Calculated properties

formula  system  method  remark  potential energy gain after 1.3 fs [eV]  potential energy gain after 9.8 fs [eV]  potential energy gain after 18.5 fs [eV]  potential energy gain after 27.4 fs [eV]  potential energy gain after 37.8 fs [eV]  potential energy gain after 43.2 fs [eV]
initially bare Si(100), with buckled dimers (p(2×2)), after adding 10.2 Cl per nm²  one impact of a neutral 25 eV Kr atom, incident along the normal, aimed at a point 0.1 Å from the highest Si atom, on a line that passes 1.85 Å from Cl 1.0 Å above the top and 0.10 Å from Si at the top, slab at 0 K, depths below the host's highest atom, negative above it  r²SCAN molecular dynamics  one trajectory, not a mean  -0.02  0.09  0.95  4.34  10.52  12.06